First-principles data

In0.1875Ga0.8125As0.3125P0.3125Sb0.375/InP heterostructure, (001) orientation, at the in-plane lattice constant of InP / HSE06 + spin-orbit coupling / band offset CBM(InP) − CBM(In0.1875Ga0.8125As0.3125P0.3125Sb0.375) -0.117 eV / band offset VBM(In0.1875Ga0.8125As0.3125P0.3125Sb0.375) − VBM(InP) 0.672 eV / theoretical band gap of In0.1875Ga0.8125As0.3125P0.3125Sb0.375 0.829 eV / theoretical band gap of InP 1.384 eV
BaxSr1−xZrO3 (x = 0.5)/BaHfxSn1−xO3 (x = 0.75) heterostructure, (001) orientation, at the in-plane lattice constant of BaHf0.75Sn0.25O3 / a dielectric-dependent hybrid + spin-orbit coupling (remark: this method failed a lab check: barrier for electrons) / band offset CBM(BaHf0.75Sn0.25O3) − CBM(Ba0.5Sr0.5ZrO3) 0.496 eV
Ge/Zn0.8125Mg0.1875S0.875Te0.125 heterostructure, (110) orientation, at the in-plane lattice constant of GaAs / HSE06 + spin-orbit coupling (remark: this method failed a lab check: barrier for electrons) / band offset CBM(Zn0.8125Mg0.1875S0.875Te0.125) − CBM(Ge) 0.068 eV
In0.25Al0.0625Ga0.6875Sb/In0.125Ga0.875As0.3125Sb0.6875 heterostructure, (110) orientation, at the in-plane lattice constant of InAs / HSE06 + spin-orbit coupling / band offset CBM(In0.125Ga0.875As0.3125Sb0.6875) − CBM(In0.25Al0.0625Ga0.6875Sb) -0.447 eV / band offset VBM(In0.25Al0.0625Ga0.6875Sb) − VBM(In0.125Ga0.875As0.3125Sb0.6875) 0.210 eV / theoretical band gap of In0.25Al0.0625Ga0.6875Sb 0.523 eV / theoretical band gap of In0.125Ga0.875As0.3125Sb0.6875 0.285 eV
SrGeO3/LaAlO3 on SrGeO3(001) / a dielectric-dependent hybrid + spin-orbit coupling (remark: this method failed a lab check: barrier for electrons) / band offset CBM(LaAlO3) − CBM(SrGeO3) 3.127 eV
In0.6875Al0.3125As0.5625P0.4375/InxGa1−xP (x = 0.9375) heterostructure, (110) orientation, at the in-plane lattice constant of InP / HSE06 + spin-orbit coupling / band offset CBM(In0.9375Ga0.0625P) − CBM(In0.6875Al0.3125As0.5625P0.4375) -0.161 eV / band offset VBM(In0.6875Al0.3125As0.5625P0.4375) − VBM(In0.9375Ga0.0625P) 0.129 eV / theoretical band gap of In0.6875Al0.3125As0.5625P0.4375 1.382 eV / theoretical band gap of In0.9375Ga0.0625P 1.351 eV
Ge/Hg0.1875Zn0.1875Mg0.625S0.625Se0.375 heterostructure, (110) orientation, at the in-plane lattice constant of GaAs / HSE06 + spin-orbit coupling (remark: this method failed a lab check: barrier for electrons) / band offset CBM(Hg0.1875Zn0.1875Mg0.625S0.625Se0.375) − CBM(Ge) -0.140 eV
LaGaO3/PbZrxGe1−xO3 (x = 0.5) heterostructure, (001) orientation, at the in-plane lattice constant of PbZr0.5Ge0.5O3 / a dielectric-dependent hybrid + spin-orbit coupling (remark: this method failed a lab check: barrier for electrons) / band offset CBM(PbZr0.5Ge0.5O3) − CBM(LaGaO3) -1.269 eV